First-principles data

Formula  Space group  Case  Method  Remark  Result
beta-gallium oxide  C2/m  C_O center, ground-state configuration in each charge state  r²SCAN  not checked against measurements  transition level above valence band (0/-1) 2.60 eV; pressure coefficient of the transition level's height above the valence band (0/-1) 2 meV/GPa; pressure coefficient of the transition level's depth below the conduction band (0/-1) 43 meV/GPa
free-standing 1T-PtS2 monolayer with Te at the S site  -  -  rev-vdW-DF2  such values missed their lab check  transition level above valence band (+1/0) -0.32 eV; transition level below conduction band (+1/0) 2.08 eV; transition level relative to the vacuum level (+1/0) -6.88 eV
α-gallium nitride  -  Ti_Ga center  r2SCAN with HSE06 band edges + a polaron self-interaction correction  less sure for a partly filled d or f shell; the host's gap may be too narrow; this method missed its lab check  transition level above valence band (+1/0) 2.93 eV; transition level below conduction band (+1/0) 0.29 eV
a vacancy of Se beside a vacancy of Se across the layer in free-standing monolayer GeSe (puckered)  -  -  HSE  an unsure charge correction; such values missed their lab check  transition level above valence band (+2/+1) -0.40 eV; transition level below conduction band (+2/+1) 2.31 eV; transition level relative to the vacuum level (+2/+1) -5.51 eV
GeSi3  P-4m2  W on Ge's site, an ordered alloy  DD-RSH-CAM  spin-orbit coupling matters here, and is left out; less sure for a partly filled d or f shell; a charge may not be stable; this method missed its lab check  transition level above valence band (0/-1) 0.88 eV; transition level below conduction band (0/-1) 0.02 eV
an extra Ru atom in hydrogenated amorphous silicon carbonitride (SiCN:H) with 39% H  -  mean over cells' lowest sites  r2SCAN+rVV10 on r2SCAN geometries  not checked against measurements; the glass is a bond-switching model; charge or spin leaves the guest in some cells; an electronic state is unsure; inside a band  transition level above valence band (+3/+2) -1.15 eV
alpha-GeTe  R3m  La on Ge's site  r2SCAN+rVV10 with HSE06 band edges + a hydrogenic model with r2SCAN's band mass  spin-orbit coupling matters here, and is left out; less sure for a partly filled d or f shell; this method missed its lab check  transition level above valence band (+1/0) 0.72 eV; transition level below conduction band (+1/0) 0.00 eV
CuAu-ordered AlGaAs2  P-4m2  P_Ga center, chemically ordered alloy  HSE  -  transition level above valence band (+2/+1) 0.78 eV; transition level below conduction band (+2/+1) 1.07 eV; transition level above valence band (+1/0) 1.07 eV; transition level below conduction band (+1/0) 0.78 eV; transition level above valence band (0/-1) 1.72 eV; transition level below conduction band (0/-1) 0.13 eV
wurtzite cadmium selenide  P6_3mc  H_i center  r2SCAN+rVV10 with HSE06 band edges  spin-orbit coupling matters here, and is left out; a charge may not be stable  transition level above valence band (0/-1) 1.58 eV; transition level below conduction band (0/-1) 0.01 eV
tetragonal barium titanate  -  Ge_Ba center  DD-RSH-CAM  the perfect host is probably unstable at 0 K; a charge may not be stable  transition level above valence band (+2/+1) 2.42 eV; transition level below conduction band (+2/+1) 1.93 eV; transition level above valence band (+1/0) 2.49 eV; transition level below conduction band (+1/0) 1.86 eV
normal spinel magnesium aluminate  -  Co_Mg center  DD-RSH-CAM  less sure for a partly filled d or f shell; the carriers may be the host's own; a charge may not be stable; the host's gap may be too wide; this method missed its lab check  transition level above valence band (+3/+1) 0.81 eV; transition level below conduction band (+3/+1) 8.42 eV
H interstitial inside the layer of free-standing monolayer 2H-WS2  -  -  HSE  the same atoms are lower as another defect; such values missed their lab check  transition level above valence band (+1/0) 1.58 eV; transition level below conduction band (+1/0) 0.78 eV; transition level relative to the vacuum level (+1/0) -4.53 eV